Computed values

TaRh₂ [Cmmm] by DFT (r2SCAN) → E_f -0.6 eV per atom
WMo₂S₅Te [P3m1], neutral sulfur monovacancy (site 1 of 5), 36-site supercell, all Δμ = 0 relative to the elemental phases by r²SCAN+rVV10 → E_form 3.4 eV
ordered Sn₀.₂Ge₀.₈Se₀.₈Te₀.₂(112̄0) [R3m], 4.0-Å-thick slab by hybrid DFT (HSE06) → calculated Eg (direct) 1.499 eV
Y₂Ni₆B(1 1 1) [Fm3̄m], 4.5-Å-thick slab by DFT (r2SCAN) → avg. NN distance rNN 2.153 Å, film thickness measured between the outermost atomic centers 2.970 Å, smallest interatomic separation 1.980 Å
Mg2Si [Fm-3m], (111) surface, 7.3 Å film by DFT-LDA (remark: doubtful: it includes the strain energy of another functional's geometry) → surface energy σ 0.7 J/m²
V₄CrCo [P4/mmm], neutral oxygen at an interstitial site, cell size N_atoms = 24 by r²SCAN+rVV10 → density of states within about 0.4 eV of the Fermi energy 0.909 states/eV per atom
CaYPt₄Sn₂(112̄0) [P6̄m2], 11.3-Å-thick slab by DFT (r2SCAN) → electron work function 4.0 eV
Rb₂TiBrCl₅ [I4mm] by DFT (r2SCAN) → V/N 29 Å³/atom
Pb₄SnSSe₄ [R3m], substitutional chlorine impurity at the sulfur site, 1/4 substitution by DFT (r2SCAN) → length of lattice vector a 4.352 Å, unit-cell edge length c 52.82 Å, mean distance between the dopant and its 6 nearest neighbours 3.128 Å, ΔV/V (per-atom volumes) 1.535 %
GaSb [R-3m], (11-20) surface, 8.7 Å film by DFT (r2SCAN) → ionization potential 4.7 eV; vs experimental value: GaSb (F-43m): ionisation energy 4.76 eV
La₅As₄Bi [I4/mmm], neutral lanthanum monovacancy (next to 5 As and 1 Bi), 30-site supercell, all Δμ = 0 relative to the elemental phases by DFT (r2SCAN) → E_form 6.1 eV
ordered Sr₀.₅Ca₀.₅ZnSi(112̄0) [P3̄m1], 8.4-Å-thick slab by HISS → electron affinity 2.9 eV
Y₅RuCu₄, (110) film, around 7 angstroms thick, outermost copper swapped out for gold by HSEsol → electron work function 3.6 eV
MgCd5S6 [P3m1] by DD-r²SCANH → calculated largest gap near EF 3.006 eV, calculated HOMO-LUMO energy gap ΔEHL 3.006 eV
SrHgO2, (11-20) film, about 12 Å thick, with Mg for the outermost Hg by HSEsol → ionization potential 5.3 eV
Ti₂NbMoC₄(112̄0) [R3̄m], 7.7-Å-thick slab by r²SCAN+SOC → density of states within about 0.2 eV of the Fermi energy 0.407 states/eV per atom
TiV₅W₂ [I4/mmm], substitutional tantalum impurity at the titanium site, 1/4 substitution by DFT (r2SCAN) → length of lattice vector a 6.125 Å, unit-cell edge length c 6.114 Å, mean distance between the dopant and its 8 nearest neighbours 2.656 Å, ΔV/V (per-atom volumes) 0.323 %
MgZn2F6 [P-31m] by DFT (r2SCAN) → V/N 11 Å³/atom
SrMg₃SnN₄(0 1 0) [Cm], 6.9-Å-thick slab by DFT (r2SCAN) → avg. NN distance rNN 2.072 Å, film thickness measured between the outermost atomic centers 5.363 Å, smallest interatomic separation 1.968 Å
ordered W₀.₅Mo₀.₅Se₁.₅Te₀.₅ [P3̄m1] by HSE06+D3(BJ) → calculated largest gap near EF 1.167 eV, calculated HOMO-LUMO energy gap ΔEHL 1.167 eV
Y₃Rh₂AuIn₃ [P6̄2m], substitutional cadmium impurity at the indium site, 5.56% Cd substitution by r²SCAN+SOC → density of states within about 0.4 eV of the Fermi energy 0.608 states/eV per atom
Ni₉Si₂Sb [P4/mmm], neutral antimony-on-silicon antisite, 48-site supercell, all Δμ = 0 relative to the elemental phases by DFT (PBEsol) → E_form 1.7 eV
CaY₃ [P6₃/mmc], substitutional barium impurity at the calcium site, 1/6 substitution by r²SCAN+SOC → density of states within about 0.4 eV of the Fermi energy 1.729 states/eV per atom
InSb-IV [Cmcm] by DFT (PBEsol) → length of lattice vector a 6.032 Å, lattice constant b 6.145 Å, unit-cell edge length c 17.64 Å
Pb₂CdS₃ [P3̄m1], substitutional tellurium impurity at the sulfur site (next to 3 Cd and 3 Pb), 1/27 substitution by AM05 → calculated largest gap near EF 0.723 eV, calculated HOMO-LUMO energy gap ΔEHL 0.723 eV
Ge₃As₂P [C2/m], neutral lithium at an interstitial site, 36-site supercell, all Δμ = 0 relative to the elemental phases by r²SCAN+D3(BJ) → E_form -0.4 eV
SrNb₅O₈ [P4/m], neutral boron at an interstitial site, cell size N_atoms = 28 by HISS → density of states within about 0.4 eV of the Fermi energy 0.098 states/eV per atom
β-Ti₃Au by r²SCAN+rVV10 → density of states within about 0.4 eV of the Fermi energy 0.985 states/eV per atom
Ni₆Ge₂Si(101̄0) [P6̄2m], 5.6-Å-thick slab by DFT (PBEsol) → avg. NN distance rNN 2.318 Å, film thickness measured between the outermost atomic centers 3.885 Å, smallest interatomic separation 2.264 Å
LiSrZnF6 [P312], neutral F vacancy, 27-atom cell, from the pure elements by DFT (PBEsol) → E_form 0.4 eV
BaZrP2 [R-3m], (11-20) surface, 7.8 Å film by DFT (r2SCAN) → surface energy σ 0.8 J/m²
ScZrP₂(1 1 0) [P4/mmm], 7.9-Å-thick slab by DFT (r2SCAN) → density of states within about 0.2 eV of the Fermi energy 0.258 states/eV per atom